Computed values

[OFR2] Ca2Co2O5 [No. 123] (remark: not the ground state; doubtful): average DOS within approximately ±0.2 eV of the Fermi level = 0.887 states/eV per atom, near-E_F spin polarization = -72.48 %, largest local magnetic moment (spin contribution) = 1.174 μ_B
[EV93] Ga2S2Te [No. 109]: hole eff. mass (directional harmonic avg.) = 1.993 m_0
[TM] ZrTa2Fe3 [P4/mmm], spins ferromagnetic: average DOS within approximately ±0.4 eV of the Fermi level = 0.726 states/eV per atom, near-E_F spin polarization = 56.60 %, largest local magnetic moment (spin contribution) = 0.994 μ_B
[PBEsol] PbCa2NP [No. 123]: average DOS within approximately ±0.2 eV of the Fermi level = 0.226 states/eV per atom
[PBEsol] MnRh2In [No. 123]: volume per atom = 14.8 A^3/atom
[PET-MAD-S 1.6 (machine-learned potential)] GaAlPSb [No. 156]: incompressibility = 60 GPa
[HISS] PuGa2 [No. 191]: theoretical band gap = 0.00 eV
[PET-OMat-S (machine-learned potential)] RhCu5 [Cmmm]: heat of formation = 0.02 eV/atom
[PET-MAD-S 1.6 (machine-learned potential)] B33 CuZr: energy relative to the Cm phase = 8.02 meV atom⁻¹
[PBEsol] Hg2Zn2S3Te [No. 160]: heat of formation = -0.38 eV/atom
[SCAN] silver dicyanamide [No. 62], (001) plane strained biaxially by +3%, remaining dimensions unchanged: theoretical minimum direct band gap = 4.123 eV
[PBEsol] Cu8AgAu [No. 10]: incompressibility = 159 GPa
[RS-DDH] C9H5N [No. 2], at p = 2 GPa: theoretical band gap = 4.79 eV
[PBEsol] TiFe2Ge [Fm-3m], on the lattice of HfFe2Ge (remark: doubtful): Voigt-Reuss-Hill Poisson ratio ν_VRH = 0.225, longitudinal wave velocity of the polycrystalline aggregate = 6.086 km/s, shear sound speed (polycrystalline) = 3.625 km/s, Debye temperature Θ_D from the average sound velocity = 510.1 K
[r2SCAN] Ga6AlAsSb6 [No. 44]: heat of formation = -0.27 eV/atom
[PBEsol] Pd2Co3Pt2Ni [No. 119], biaxial ε_∥ = -0.75%, (100) plane: volume per atom = 12.7 A^3/atom